Calculations on Co3O6Sc (C2/m) with r2SCAN meta-GGA yield a net magnetization of 0.0 μB/atom.
Calculations on AuIn3Pt2Sn3 (P3m1) with r2SCAN+rVV10 yield a net magnetization of 0.0 μB/atom.
With r2SCAN+rVV10, we obtain for Mo3Se4Te2 (C2/c) a net magnetization of 0.0 μB/atom.
Calculations on Hf4S (P2/c) with r2SCAN meta-GGA yield a net magnetization of 0.0 μB/atom.